{"compound": "TaWCo6", "space_group": "#187", "system": "(10-10)-plane biaxial strain: +1%", "method": "PBE", "density of states N(E) averaged over approximately EF ± 0.2 eV [states/eV per atom]": 0.814, "spin polarization P close to the Fermi level [%]": 3.48, "largest local magnetic moment (spin contribution) [μ_B]": 0.457, "total energy per atom referenced to zero strain [meV/atom]": 3.070, "mean biaxial stress (tension positive) [GPa]": 4.538}
{"compound": "TaWS2Se2", "space_group": "#156", "system": "(0001)-plane biaxial strain: -2.4%", "method": "vdW-DF-cx", "density of states N(E) averaged over approximately EF ± 0.2 eV [states/eV per atom]": 0.441}
{"compound": "ZnPbBi2", "space_group": "#123", "method": "PBEsol", "density of states N(E) averaged over approximately EF ± 0.2 eV [states/eV per atom]": 0.506, "average band velocity magnitude at EF [10⁵ m/s]": 10.03}
{"compound": "BiSbSe4", "space_group": "Cmmm", "method": "r2SCAN+rVV10", "density of states N(E) averaged over approximately EF ± 0.2 eV [states/eV per atom]": 0.632}
{"compound": "Ni3Al4", "space_group": "C2/m", "method": "vdW-DF-cx", "density of states N(E) averaged over approximately EF ± 0.2 eV [states/eV per atom]": 0.494}
{"compound": "TaPt2Te6", "space_group": "#12", "system": "pressurized to 3 GPa", "method": "LDA", "density of states N(E) averaged over approximately EF ± 0.2 eV [states/eV per atom]": 0.486}
{"compound": "InTe", "space_group": "#216", "method": "revPBE", "density of states N(E) averaged over approximately EF ± 0.2 eV [states/eV per atom]": 0.818, "average band velocity magnitude at EF [10⁵ m/s]": 4.020}
{"compound": "rock-salt LaP", "space_group": "#225", "method": "rSCAN", "remark": "doubtful", "density of states N(E) averaged over approximately EF ± 0.2 eV [states/eV per atom]": 0.046}
{"compound": "TaN", "space_group": "#189", "method": "WC", "density of states N(E) averaged over approximately EF ± 0.2 eV [states/eV per atom]": 0.093}
{"compound": "ZrAg5Sn2", "space_group": "#25", "system": "(100)-plane biaxial strain: -1%", "method": "r²SCAN", "density of states N(E) averaged over approximately EF ± 0.2 eV [states/eV per atom]": 0.438, "total energy per atom referenced to zero strain [meV/atom]": 1.831, "mean biaxial stress (tension positive) [GPa]": -1.437}
{"compound": "V2HfSi", "space_group": "#225", "system": "uniaxial strain ∥ [001]: +1%", "method": "PBEsol", "remark": "doubtful", "density of states N(E) averaged over approximately EF ± 0.2 eV [states/eV per atom]": 0.963, "average band velocity magnitude at EF [10⁵ m/s]": 1.886, "total energy per atom referenced to zero strain [meV/atom]": 0.150, "uniaxial stress σ (positive in tension) [GPa]": 0.407}
{"compound": "ordered In1.5Al0.5NAs", "space_group": "#5", "method": "PBEsol", "density of states N(E) averaged over approximately EF ± 0.2 eV [states/eV per atom]": 0.045}